Calculated properties

According to transition-state theory on optB88-vdW//r²SCAN+rVV10, trichloro(cyclopentadienyl)hafnium adsorbed on a full inhibitor layer of acetic acid (bound by AcOH + OH* → C2H3O2* + H2O; 6.7 per nm²), less one molecule per cell, on amorphous HfO2 with 6.7×10¹⁴ OH/cm² (in-plane cell area 1.19 nm², pressure of the gas 10 Pa) (remark: not checked against measurements; one patch of a glass that a learned potential made; with estimated vibrations) has a log10 of the equilibrium fractional coverage by the intact molecule, ignoring reactions (250 °C) of -2.5.